First-principles data

Within r2SCAN meta-GGA, the (100) surface of UGeS (P4/nmm) (ending in UGeS over UGeS) is found to have a surface energy of 1.20 J/m².
Within r2SCAN+U, the (101) surface of CrMoO4F (P4/nmm) (outermost layer a half layer of O, subsurface a half layer of F, a half layer of O and Mo) is found to have a surface energy of 0.74 J/m².
Within r2SCAN meta-GGA, the (10-10) surface of NdCuSi (P63/mmc) (outermost layer a half layer of Nd, subsurface CuSi) is found to have a surface energy of 1.67 J/m².
Within r2SCAN+rVV10, the (100) surface of indium(I) fluoride (P4/nmm) (outermost layer a half layer of InF, subsurface InF) is found to have a surface energy of 0.37 J/m².
Within r2SCAN+rVV10, the (110) surface of antiperovskite La3InO (outermost layer a half layer of La, subsurface LaInO) is found to have a surface energy of 1.29 J/m².
Within r2SCAN meta-GGA, the (001) surface of zinc tin diphosphide (P-4m2) (outermost layer a half layer of Zn, subsurface P) is found to have a surface energy of 0.73 J/m².
Within r2SCAN+rVV10, the (0001) surface of tetradymite (Bi2Te2S) (R-3m) (ending in Te over Bi) is found to have a surface energy of 0.15 J/m².
Within r2SCAN meta-GGA, the (110) surface of Cr2As (P4/nmm) (outermost layer a half layer of Cr, subsurface CrAs) is found to have a surface energy of 1.11 J/m².
Within r2SCAN meta-GGA, the (10-11) surface of BaPt2O6 (P-31m) (outermost layer 2 O, subsurface Pt) is found to have a surface energy of 0.91 J/m².
The (001) surface of CaAl4 (I4/mmm) (outermost layer a half layer of Ca, subsurface Al) was studied in r2SCAN meta-GGA, where its surface energy equals 0.97 J/m².
The (110) surface of Cs2Te2 (Pbam) (outermost layer Cs, subsurface Te) was studied in r2SCAN+rVV10, where its surface energy equals 0.30 J/m².
Within r2SCAN meta-GGA, the (10-10) surface of delta-U2Ti (outermost layer a half layer of Ti, subsurface U) is found to have a surface energy of 2.38 J/m².
Within r2SCAN meta-GGA, the (010) surface of Sc2Pt3Si2 (Pbam) (outermost layer Sc, subsurface Si) is found to have a surface energy of 1.93 J/m².
Within r2SCAN+rVV10, the (101) surface of Ca2As (I4/mmm) (outermost layer a half layer of Ca, subsurface Ca and As) is found to have a surface energy of 0.73 J/m².
The (001) surface of BaPb (Cmcm) (outermost layer a half layer of BaPb, subsurface BaPb) was studied in r2SCAN meta-GGA, where its surface energy equals 0.56 J/m².
The (001) surface of YMg2Pd (Cmcm) (outermost layer Mg, subsurface YPd) was studied in r2SCAN meta-GGA, where its surface energy equals 1.01 J/m².